{"formula": "F-doped Zn₂SnO₄ (P₄₁₂₂), 3.12% F_O, 1.5×10²¹ cm⁻³", "case": "periodic dopant array (neutral), site among 3 Zn and 1 Sn, lattice not relaxed for doping (undoped r2SCAN), site symmetry 1, without SOC", "xc": "r²SCAN", "remark": "not checked against measurements; another form is close in energy, and other methods may prefer it", "ratio of free-electron concentration to dopant concentration": 1}
{"formula": "Pmc21 MgZnO₂ doped with 2.6×10^21 cm^-3 Cl on O sites (6.25% substitution)", "case": "ordered alloy, periodic array of neutral dopants, site beside 2 Mg and 2 Zn, at the undoped r2SCAN lattice, site symmetry m, no spin-orbit coupling", "xc": "LAK on r²SCAN geometries", "remark": "not checked against measurements; another form is close in energy, and other methods may prefer it", "ratio of free-electron concentration to dopant concentration": 1}
{"formula": "fluorine-doped c-SrTiO₃ (Pm-3m) (F on 4.17% of O sites, 2.1×10²¹ F atoms per cm³)", "case": "periodic neutral impurities, r2SCAN lattice of the undoped host, spin-orbit coupling neglected", "xc": "HSE06 on r²SCAN geometries", "remark": "not checked against measurements; forms that distort the whole host were lower", "ratio of free-electron concentration to dopant concentration": 1}
{"formula": "Pmc21 MgZnO₂ doped with 2.6×10^21 cm^-3 In on Zn sites (12.5% substitution)", "case": "ordered alloy phase, periodic dopants in the neutral charge state, undoped r2SCAN lattice vectors, spin-orbit effects omitted", "xc": "r²SCAN", "remark": "not checked against measurements", "ratio of free-electron concentration to dopant concentration": 1}
{"formula": "Hf-doped GaN (P63mc, 1.39% of Ga sites substituted, 6.1×10²⁰ cm⁻³)", "case": "periodic neutral impurities, r2SCAN lattice of the undoped host, spin-orbit coupling neglected", "xc": "TASK on r²SCAN geometries", "remark": "not checked against measurements", "ratio of free-electron concentration to dopant concentration": 1}
{"formula": "Zn2SnO4 (P4122) with Sb on 25% of the Sn sites (3.1×10²¹ cm⁻³)", "case": "periodic array of neutral dopants, at the undoped r2SCAN lattice, no spin-orbit coupling", "xc": "TASK on r²SCAN geometries", "remark": "not checked against measurements", "ratio of free-electron concentration to dopant concentration": 1}
{"formula": "substitutionally Cl-doped w-CdSe (P6₃mc), Cl_Se at 2.78% site fraction of the Se sublattice, 4.9×10²⁰ cm⁻³", "case": "periodic impurity array (q = 0), undoped r2SCAN+rVV10 latt. params., w/o SOC", "xc": "TASK on r²SCAN geometries", "remark": "not checked against measurements", "ratio of free-electron concentration to dopant concentration": 1}
{"formula": "tantalum-doped c-SrTiO₃ (Pm-3m) (Ta on 6.25% of Ti sites, 1.0×10²¹ Ta atoms per cm³)", "case": "periodic neutral impurities, r2SCAN lattice of the undoped host, spin-orbit coupling neglected", "xc": "LAK on r²SCAN geometries", "remark": "not checked against measurements; forms that distort the whole host were lower", "ratio of free-electron concentration to dopant concentration": 1}
{"formula": "arsenic-doped diamond (Fd-3m, 3.12% of C sites substituted, 5.5×10²¹ cm⁻³)", "case": "periodic neutral impurities, r2SCAN lattice of the undoped host, spin-orbit coupling neglected", "xc": "LAK on r²SCAN geometries", "remark": "not checked against measurements", "ratio of free-electron concentration to dopant concentration": 1}
{"formula": "InGaZnO4 (R3m) with Ge on 4% of the Ga sites (4.9×10²⁰ cm⁻³)", "case": "crystal with Ga and Zn in separate layers, periodic array of neutral dopants, at the undoped r2SCAN lattice, no spin-orbit coupling", "xc": "TASK on r²SCAN geometries", "remark": "not checked against measurements", "ratio of free-electron concentration to dopant concentration": 1}
{"formula": "γ-InSe (R3m) with Si on 2% of the In sites (3.4×10²⁰ cm⁻³)", "case": "bulk layered crystal, periodic array of neutral dopants, site beside 3 Se and 1 In (in its layer's lower half, along z), at the undoped r2SCAN+rVV10 lattice, site symmetry 3m, no spin-orbit coupling", "xc": "TASK on r²SCAN+rVV10 geometries", "remark": "not checked against measurements; another form is close in energy, and other methods may prefer it", "ratio of free-electron concentration to dopant concentration": 1}
{"formula": "HfS₂ (P-3m1) with 2.08% of the S sites occupied by Br (6.2×10²⁰ cm⁻³)", "case": "bulk layered compound, periodic impurities in the neutral charge state, lattice vectors from r2SCAN+rVV10 before doping, SOC off", "xc": "LAK on r²SCAN+rVV10 geometries", "remark": "not checked against measurements", "ratio of free-electron concentration to dopant concentration": 1}